DFT results

Within SCAN, InAl₄P₅ in No. 160 (uniaxial [0001] strain of -1%) (remark: doubtful: the differences between the cells may be largely numerical noise or rounding) is found to have an average electron effective mass of 0.34 m_0.
delta-GaSe was studied in PBE+D3(BJ), where its average electron effective mass equals 0.11 m_0. When GaSe (phase not stated) is measured, the electron mass is 0.17 m_e (in the basal plane, direct-gap conduction band minimum).
Sr₂SeSO₂ in No. 9 was studied in r2SCAN meta-GGA, where its average electron effective mass equals 0.70 m_0.
Within DFT-LDA, Mg₄Zn₃O₇ in No. 8 (uniaxial [001] strain of +1.5%) is found to have an average electron effective mass of 0.28 m_0.
Hf₃ZrSe₈ in No. 115 was studied in LAK, where its average electron effective mass equals 0.47 m_0.
Pb₄Mg₄S₇Se in No. 8 ((100) biaxial strain, ε∥ = +1%, ε⊥ = 0) was studied in DFT (PBEsol), where its average electron effective mass equals 0.57 m_0.
Ba₂InSbO₆ in No. 123 was studied in r2SCAN meta-GGA, where its average electron effective mass equals 0.25 m_0.
SiSbAsO7 in P63 was studied in rev-vdW-DF2, where its average electron effective mass equals 0.49 m_0.
Within LDA+SOC, Cd₄S₃Se in No. 215 is found to have an average electron effective mass of 0.07 m_0.
SnHfO₂S in No. 123 (at 4 gigapascals) was studied in r2SCAN meta-GGA, where its average electron effective mass equals 0.13 m_0.
GaAlB₂N₄ in No. 38 was studied in r2SCAN meta-GGA (remark: doubtful), where its average electron effective mass equals 0.49 m_0.
Hf2ZrTiO8 in Pm was studied in DFT (PBEsol) (remark: doubtful), where its average electron effective mass equals 3.17 m_0.